According to r2SCAN-D4//ωB97X-D3(BJ), the protonolysis reaction TaBr₅ + CH₃CH(CH₃)OH → Ta(CH₃CH(CH₃)O)Br₄ + HBr in the gas phase (remark: the same calculation in ωB97M-V missed its lab check on transition metals' reaction enthalpies) has a heat of reaction ΔH at 298 K of -47.7 kJ mol⁻¹. At the r2SCAN-D4//ωB97X-D3(BJ) level, the formation of PtH(GeH₃)(CH₃)₂(CO) from Pt(CH₃)₂(CO) and GeH₄ by gas-phase oxidative addition (remark: the same calculation in ωB97M-V missed its lab check on transition metals' reaction enthalpies; a species has a lower, rearranged form; the bond is only partly broken in the product) shows a heat of reaction ΔH at 298 K of -76.5 kJ mol⁻¹. According to r2SCAN-D4//ωB97X-D3(BJ), the gas-phase ligand exchange Mo(CH2CHCH2)Cp(CO)2 + SiH2I2 → MoCpI(CO)2 + SiH2ICH2CHCH2 (remark: not checked against measurements) has a heat of reaction ΔH at 298 K of 69.5 kJ mol⁻¹. At the r2SCAN-D4//ωB97X-D3(BJ) level, the protolytic elimination of HBr from SiBr₄ + CH₃SH to form SiBr₃SCH₃ in the gas phase shows a heat of reaction ΔH at 298 K of 12.7 kJ mol⁻¹. At the PBE0-D3(BJ)//ωB97X-D3(BJ) level, the ligand-exchange pathway from SiH₂ClCH₃ + AlH₃ to SiH₃Cl + AlH₂(CH₃) in the gas phase (remark: not checked against measurements) shows a heat of reaction ΔH at 298 K of 8.0 kJ mol⁻¹. At the r2SCAN-D4//ωB97X-D3(BJ) level, the gas-phase insertion MoO2Cl2 + SiHCl → MoO2(SiHCl2)Cl (remark: the same calculation in ωB97M-V missed its lab check on transition metals' reaction enthalpies; a species has a lower, rearranged form) shows a heat of reaction ΔH at 298 K of -173.5 kJ mol⁻¹. According to PBE0-D3(BJ)//ωB97X-D3(BJ), the gas-phase oxidative addition of N₂H₄ to Ir(Me-amd)(CO)₂, giving Ir(Me-amd)(NH₂)₂(CO)₂ (Me-amd: N,N'-dimethylacetamidinate) (remark: the same calculation in ωB97M-V missed its lab check on transition metals' reaction enthalpies) has a heat of reaction ΔH at 298 K of -44.1 kJ mol⁻¹. At the ωB97M-V//ωB97X-D3(BJ) level, the gas-phase protolysis Nb(CH3)3Cl2 + HCOOH → Nb(HCOO)(CH3)2Cl2 + CH4 (remark: this method missed its lab check on transition metals' reaction enthalpies) shows a heat of reaction ΔH at 298 K of -137.5 kJ mol⁻¹, a reaction free energy ΔG at 100 °C and 1 bar of -122.8 kJ mol⁻¹, a reaction free energy ΔG at 200 °C and 1 bar of -119.6 kJ mol⁻¹, a reaction free energy ΔG at 300 °C and 1 bar of -116.6 kJ mol⁻¹ and a reaction free energy ΔG at 400 °C and 1 bar of -113.6 kJ mol⁻¹. According to r2SCAN-D4//ωB97X-D3(BJ), the SiCl(CH₂)(CH₃)₂ + CH₄ abstraction channel of the gas-phase SiCl(CH₃)₃ + CH₃ reaction has a heat of reaction ΔH at 298 K of -12.2 kJ mol⁻¹. At the PBE0-D3(BJ)//ωB97X-D3(BJ) level, the gas-phase protolysis Ir(EtCp)(CO)2 + N2H4 → Ir(NH2NH)(CO)2 + EtCpH (EtCpH: 1-ethylcyclopentadiene) (remark: the same calculation in ωB97M-V missed its lab check on transition metals' reaction enthalpies) shows a heat of reaction ΔH at 298 K of 90.8 kJ mol⁻¹. At the r2SCAN-D4//ωB97X-D3(BJ) level, the gas-phase protolysis Sc(Me-amd)3 + H2O2 → Sc(Me-amd)2(OOH) + HMe-amd (HMe-amd: N,N'-dimethylacetamidine, Me-amd: N,N'-dimethylacetamidinate) (remark: the same calculation in ωB97M-V missed its lab check on transition metals' reaction enthalpies) shows a heat of reaction ΔH at 298 K of -22.1 kJ mol⁻¹. According to CCSD(T)//ωB97X-D3(BJ), the gas-phase protolysis MoClF3 + HF → MoF4 + HCl (remark: the same calculation in ωB97M-V missed its lab check on transition metals' reaction enthalpies) has a heat of reaction ΔH at 298 K of 20.6 kJ mol⁻¹. At the PBE0-D3(BJ)//ωB97X-D3(BJ) level, the formation of IrH(SiH₂Cl)Cl(PF₃)₃ from IrH(PF₃)₃ and SiH₂Cl₂ by gas-phase oxidative addition (remark: the same calculation in ωB97M-V missed its lab check on transition metals' reaction enthalpies; the path may end in a higher isomer of the product) shows a heat of reaction ΔH at 298 K of -74.7 kJ mol⁻¹. According to CCSD(T)//ωB97X-D3(BJ), the gas-phase ligand exchange InH2Cl + AlH3 → InH3 + AlH2Cl (remark: not checked against measurements) has a heat of reaction ΔH at 298 K of -37.1 kJ mol⁻¹. At the PBE0-D3(BJ)//ωB97X-D3(BJ) level, the gas-phase protolysis SnCl2F2 + HF → SnClF3 + HCl shows a heat of reaction ΔH at 298 K of 39.0 kJ mol⁻¹. According to ωB97M-V//ωB97X-D3(BJ), the protolytic elimination of HF from NbF₅ + CH₃CH₂OH to form Nb(CH₃CH₂O)F₄ in the gas phase (remark: this method missed its lab check on transition metals' reaction enthalpies) has a heat of reaction ΔH at 298 K of 0.6 kJ mol⁻¹, a reaction free energy ΔG at 100 °C and 1 bar of 4.3 kJ mol⁻¹, a reaction free energy ΔG at 200 °C and 1 bar of 6.0 kJ mol⁻¹, a reaction free energy ΔG at 300 °C and 1 bar of 7.7 kJ mol⁻¹ and a reaction free energy ΔG at 400 °C and 1 bar of 9.4 kJ mol⁻¹. At the r2SCAN-D4//ωB97X-D3(BJ) level, the gas-phase oxidative addition WCp2 + SiH2Cl2 → W(SiH2Cl)Cp2Cl (remark: the same calculation in ωB97M-V missed its lab check on transition metals' reaction enthalpies; strong spin-orbit coupling is left out) shows a heat of reaction ΔH at 298 K of -174.5 kJ mol⁻¹. At the PBE0-D3(BJ)//ωB97X-D3(BJ) level, the gas-phase oxidative addition CuCp + HCl → CuHCpCl (remark: the same calculation in ωB97M-V missed its lab check on transition metals' reaction enthalpies; a species has a lower, rearranged form; the path may end in a higher isomer of the product; a species is a high-lying triplet, not what would really form) shows a heat of reaction ΔH at 298 K of 62.2 kJ mol⁻¹. At the CCSD(T)//ωB97X-D3(BJ) level, the protolytic elimination of HCl from Al(OH)Cl₂ + H₂O to form Al(OH)₂Cl in the gas phase shows a heat of reaction ΔH at 298 K of 16.3 kJ mol⁻¹. At the PW6B95-D3(BJ)//ωB97X-D3(BJ) level, the gas-phase ligand exchange Rh(Me-amd)(CO)2 + Zn(C2H5)2 → Rh(C2H5)(CO)2 + Zn(Me-amd)(C2H5) (Me-amd: N,N'-dimethylacetamidinate) (remark: not checked against measurements) shows a heat of reaction ΔH at 298 K of 15.1 kJ mol⁻¹. According to PW6B95-D3(BJ)//ωB97X-D3(BJ), the reaction ZrF₄(g) + SiHCl₃(g) → Zr(SiCl₃)F₃(g) + HF(g) (remark: not checked against measurements; an atom bridges the metal and another atom in the product) has a heat of reaction ΔH at 298 K of 207.8 kJ mol⁻¹. According to PBE0-D3(BJ)//ωB97X-D3(BJ), the protolytic elimination of CH₄ from W(CH₃)₆ + CH₃OH to form W(CH₃O)(CH₃)₅ in the gas phase (remark: the same calculation in ωB97M-V missed its lab check on transition metals' reaction enthalpies) has a heat of reaction ΔH at 298 K of -152.5 kJ mol⁻¹. According to CCSD(T)//ωB97X-D3(BJ), the gas-phase insertion Sn(CH3)4 + GeH2 → Sn(GeH2CH3)(CH3)3 has a heat of reaction ΔH at 298 K of -205.4 kJ mol⁻¹. At the PBE0-D3(BJ)//ωB97X-D3(BJ) level, the gas-phase protolysis Ti(CH3O)3I + CH3OH → Ti(CH3O)4 + HI (remark: the same calculation in ωB97M-V missed its lab check on transition metals' reaction enthalpies) shows a heat of reaction ΔH at 298 K of 30.8 kJ mol⁻¹. At the PW6B95-D3(BJ)//ωB97X-D3(BJ) level, the protolytic elimination of CH₃OH from Si(OCH₃)₃(OH) + H₂O to form Si(OCH₃)₂(OH)₂ in the gas phase shows a heat of reaction ΔH at 298 K of 2.3 kJ mol⁻¹. At the PBE0-D3(BJ)//ωB97X-D3(BJ) level, the ligand-exchange pathway from Mo(CH₃)₂Cl₂ + Al(CH₃)₃ to Mo(CH₃)₃Cl + Al(CH₃)₂Cl in the gas phase (remark: not checked against measurements) shows a heat of reaction ΔH at 298 K of -27.1 kJ mol⁻¹. According to CCSD(T)//ωB97X-D3(BJ), the gas-phase abstraction SiCl(CH3)3 + CF3 → SiCl(CH2)(CH3)2 + CHF3 has a heat of reaction ΔH at 298 K of -22.3 kJ mol⁻¹. According to PBE0-D3(BJ)//ωB97X-D3(BJ) (ωB97X-V for some structures), the formation of NiH(CH₃)Cl₂ from NiCl₂ and CH₄ by gas-phase oxidative addition (remark: the same calculation in ωB97M-V missed its lab check on transition metals' reaction enthalpies; a species has a lower, rearranged form) has a heat of reaction ΔH at 298 K of 176.5 kJ mol⁻¹. According to PW6B95-D3(BJ)//ωB97X-D3(BJ), the reaction InF₃(g) + Si₂Cl₆(g) → In(SiCl₃)F₂(g) + SiCl₃F(g) (remark: not checked against measurements) has a heat of reaction ΔH at 298 K of -145.6 kJ mol⁻¹. At the PW6B95-D3(BJ)//ωB97X-D3(BJ) level, the protolytic elimination of HBr from Ta(NH₂)Br₄ + NH₃ to form Ta(NH₂)₂Br₃ in the gas phase (remark: the same calculation in ωB97M-V missed its lab check on transition metals' reaction enthalpies) shows a heat of reaction ΔH at 298 K of 47.8 kJ mol⁻¹. According to PW6B95-D3(BJ)//ωB97X-D3(BJ), the formation of RhH₂Cl(PF₃)₃ from RhH(PF₃)₃ and HCl by gas-phase oxidative addition (remark: the same calculation in ωB97M-V missed its lab check on transition metals' reaction enthalpies) has a heat of reaction ΔH at 298 K of -49.4 kJ mol⁻¹. According to r2SCAN-D4//ωB97X-D3(BJ), the protolytic elimination of C₂H₆ from Al(C₂H₅)(CH₃O)₂ + CH₃OH to form Al(CH₃O)₃ in the gas phase has a heat of reaction ΔH at 298 K of -139.7 kJ mol⁻¹.